Calculated properties

compound	system	theory	remark	result
Ga-Zn-O in the amorphous phase (Ga:Zn at. ratio 2:1)	13 non-hydroxyl O atoms (those within 4 Å of the defect) at interstitial H (charge -1; as a hydroxyl; nearest metals Ga at 2.4 Å, Zn at 2.5 Å, Zn at 2.6 Å, Zn at 2.6 Å and Ga at 2.7 Å)	r²SCAN	not checked against measurements; a learned potential made the glass; metals trap two of the electrons; includes a lasting rearrangement of the glass; without the cell's charged background, about 0.2 eV higher per unit of positive charge	mean initial-state O 1s binding-energy shift (relative to the same atoms without the defect) 0.18 eV
a-In–Ga–Zn–O with cation ratio In:Ga:Zn = 3:2:1	O atom (bonded to 1 Ga and 2 Zn; 2.64 Å from the defect) at an O vacancy holding one H (charge -1; as H on metal; the missing O was bonded to 2 In, 1 Ga and 1 Zn; nearest metals Ga at 1.6 Å, In at 2.1 Å, In at 2.2 Å, Zn at 2.9 Å and Zn at 3.0 Å)	LAK on r²SCAN geometries	such values missed their lab check; a learned potential made the glass; it may ionize in a larger cell; metals trap two of the electrons, and in HSE06 such forms are almost never as stable as charge +1	quadrupole coupling C_Q of ¹⁷O 5.01 MHz
(0001) face of α-quartz SiO2 bearing 9.7 geminal Si–OH per nm², after 2.8 HCl per nm² were added	one impact of a neutral 25 eV Ar atom, incident normal to the surface, aimed at a point 0.1 Å from the highest Si atom, on a line 1.83 Å from H 1.2 Å above the top and 1.46 Å from H 0.7 Å above the top, slab at 0 K, depths below the host's highest atom, with negative values above it	r²SCAN molecular dynamics	one trajectory, not a mean	depth of the projectile (at 38.7 fs) -1.02 Å; depth of the projectile (at 48.8 fs) -0.40 Å; depth of the projectile (at 72.2 fs) -0.25 Å; depth of the projectile (at 123.5 fs) -0.94 Å; depth of the projectile (at 199.5 fs) -2.16 Å; depth of the projectile (at 250.7 fs) -3.03 Å
gaseous SiH(NHMe)	name: hydrido(methylamido)silicon	G0W0@ωB97X-D3(BJ)//ωB97X-D3(BJ)	-	binding energy of occupied level 1 (counted from the highest, with levels of like energy grouped) 8.8 eV; binding energy of occupied level 2 (counted from the highest, with levels of like energy grouped) 10.2 eV; binding energy of occupied level 3 (counted from the highest, with levels of like energy grouped) 12.5 eV; binding energy of occupied level 4 (counted from the highest, with levels of like energy grouped) 14.2 eV; binding energy of occupied level 5 (counted from the highest, with levels of like energy grouped) 15.4 eV; binding energy of occupied level 6 (counted from the highest, with levels of like energy grouped) 16.1 eV